DFT results

- monoclinic BaMgTiF₇ (space group P2₁/c): r²SCAN+U VBM offset between the two spin channels 3.83 eV, opposite-spin conduction band edge above the CBM 0.65 eV
- NaCl-type TmN: HSE06 hybrid DFT (remark: 4f levels left out) calculated band gap 1.00 eV
- tetragonal CaCo₄Zn₈ (space group I4/mmm): r2SCAN meta-GGA main component V_zz of the EFG tensor at Ca 3.05 ×10²¹ V/m², Ca quadrupolar asymmetry parameter η_Q 0.00, magnitude of C_Q(Ca) 3.01 MHz, highest nuclear quadrupole resonance frequency of calcium 0.644 MHz, main component V_zz of the EFG tensor at Co 2.18 ×10²¹ V/m², Co quadrupolar asymmetry parameter η_Q 0.99
- tetragonal YVO₄ (space group P4/nbm): r2SCAN meta-GGA energy spacing of the two uppermost valence bands 0.00 eV
- tetragonal KMgH₂F (space group P4/mmm): r2SCAN meta-GGA magnitude of C_Q(Mg) 0.305 MHz, highest nuclear quadrupole resonance frequency of magnesium 0.091 MHz, main component V_zz of the EFG tensor at H 0.56 ×10²¹ V/m², H quadrupolar asymmetry parameter η_Q 0.06, magnitude of C_Q(H) 0.039 MHz, highest nuclear quadrupole resonance frequency of hydrogen 0.029 MHz
- triclinic C₁₈H₁₇N₃ (space group P1̄): r²SCAN+rVV10 shifted to the HSE06 gap calculated absorption edge offset above E_g 0.02 eV, direct absorption edge (α = 10 μm⁻¹) 2.33 eV, direct absorption coefficient at 589 nm 0.00 per μm, ideal PCE at 0.5 μm absorber thickness (direct transitions only) 15.3 %
- rhombohedral TiZn₃Ga₃ (space group R3̄m): r2SCAN meta-GGA calculated band gap 0.00 eV
- monoclinic Bi₅V₂O₁₂ (space group C2): r²SCAN+U AFM–PM transition temperature T_N 3.2 K, magnetic ordering temperature in the mean-field approximation 8.0 K, paramagnetic Curie–Weiss temperature -2.9 K, energy width of the spin-wave spectrum 5.5 meV, fastest spin-wave speed 3.2 km s⁻¹